Task: estimate the HSE06+D3(BJ) result for C46H26Br6N8O12 (P-1) (at 2 GPa).
Answer: calculated energy gap 2.2 eV